HSE06 predicts that Nb10PtAu (P-1) has a density of electronic states g(E) within roughly 0.4 eV on either side of the Fermi level of 0.671 states/eV per atom and a ΔE_mix vs. C2/m Nb5Pt and C2/m Nb5Au of 2.970 meV per atom. PBEsol predicts that Mg(Sn) in Ca3CoIn3Sn2 (P-62m) (substituted fraction x = 1/6) has an energy of substitution of 0.94 eV. r2SCAN gives the (010) surface plane of CsRbTlSb (Imm2) (12.4 Å thick) an electron affinity (EA) of 1.47 eV. HSE06 predicts that the (001) surface of AuAg (Pmma) (10.0 Å film) has a density of electronic states g(E) within roughly 0.2 eV on either side of the Fermi level of 0.242 states/eV per atom. MVS predicts that the (110) surface plane of VRuCoGa (P4mm) (8.4 Å thick) has a magnetic moment per atom of 0.06 Bohr magnetons per atom. HSE06 gives the (001) surface plane of Ir5Rh4 (Immm) (17.1 Å thick) (remark: doubtful: it includes the strain energy of another functional's geometry) a surface energy of 3.22 J/m^2. PBEsol predicts that the (110) surface plane of In5Sn6 (C2/m) (10.8 Å thick) (remark: doubtful: the cells may differ in a second way, such as a distortion that only some of them made, so their differences needn't come from the stated change) has a workfunction of 4.07 eV. HSE03 predicts that the (110) surface of BeCdO2 (I-42d) (4.9 Å film) has a computed band-gap energy of 3.04 eV.